DFT results

According to FDTD, cubic perovskite SrNbO3 (Pm-3m) (wavelength: 1064, diameter: 100, height: 30) has a normalised absorption cross-section σ$_{abs}$/σ$_{geo}$ at 1064 nm of 4.77, a wavelength at which the disc resonates of 1100 nm and a resonant absorption efficiency Q$_{abs}$ of the disc of 5.75.